DFT results

r²SCAN on HSE06 geometries predicts that a pair made of Zn substituting for Ga and a N-site vacancy in wurtzite GaN in P63mc, #186 (charge +1, spin 1/2, about Cs symmetry, nucleus: Ga with 4 N at 1.93 to 2.00 Å, 5.28 Å from the atom with the most spin, mean of 2 alike) (remark: this charge is never the stable one; rough, as it's sensitive to the k-mesh; the isotropic part lacks core polarization; in a test radical the isotropic part was over 25% off the all-electron value) has an A_iso(⁶⁹Ga) of 22.2 MHz and a ⁶⁹Ga anisotropic hyperfine parameter b (A∥ = a + 2b) of 1.82 MHz.